monoclinic Cu2O8Ti3 in C2/m; WC (remark: not the ground state; doubtful); largest local magnetic moment (spin contribution): 0.021 μ_B
monoclinic AgF6FeK in C2, (100)-oriented surface, film thickness 8.8 Å; HSE12; largest local magnetic moment (spin contribution): 4.371 μ_B
cubic double perovskite Ba2O6ReZn, neutral O vacancy, periodic cell with 40 atoms; r2SCAN (remark: doubtful); largest local magnetic moment (spin contribution): 1.125 μ_B
trigonal HfSe4Sn in P-3m1, vanadium-for-Sn substitution, 1 out of 6; r2SCAN+D3(BJ); largest local magnetic moment (spin contribution): 1.289 μ_B
trigonal Mo2S7SeV2 in P3m1; HISS; largest local magnetic moment (spin contribution): 1.261 μ_B
Ni2P2O7 in C2/m; r2SCAN+rVV10 (remark: not the ground state); largest local magnetic moment (spin contribution): 1.738 μ_B
TlMnAsI6 in P312, (11-20) surface, 11.0 Å film; GAM; largest local magnetic moment (spin contribution): 4.423 μ_B
MnPbTeO6 in P312; HSE06 (remark: not the ground state); largest local magnetic moment (spin contribution): 2.750 μ_B
orthorhombic BiIn2IrO8 in Cmmm, (010)-oriented surface, film thickness 3.5 Å; HSE06 (remark: not the ground state); largest local magnetic moment (spin contribution): 0.892 μ_B
monoclinic CuGeO3 in P2_1/c, (010)-oriented surface, film thickness 10.1 Å; PBEsol (remark: doubtful: two programs disagree under PBEsol); largest local magnetic moment (spin contribution): 0.609 μ_B
monoclinic Bi2F8Fe in C2/m, (010)-oriented surface, film thickness 7.3 Å; HSE06; largest local magnetic moment (spin contribution): 3.574 μ_B
orthorhombic Ga2O4V in Imma; HISS; largest local magnetic moment (spin contribution): 2.367 μ_B
tetragonal Fe5Si4W in P4/mmm, (110)-oriented surface, film thickness 3.8 Å; PBEsol; largest local magnetic moment (spin contribution): 2.163 μ_B
orthorhombic GdTe3 in Cmcm, freestanding sheet, thickness of 2 layers; HSE03; largest local magnetic moment (spin contribution): 7.098 μ_B
tetragonal OSeU in P4/nmm; PBEsol+SOC; largest local magnetic moment (spin contribution): 1.561 μ_B; max. abs. orbital moment on a single atom: 2.097 μ_B; vs observed: ordered moment = 2.2 μB (tetragonal, for U, neutron diffraction)
orthorhombic AgMnS4Zr in Imma; PBEsol (remark: not the ground state); largest local magnetic moment (spin contribution): 3.417 μ_B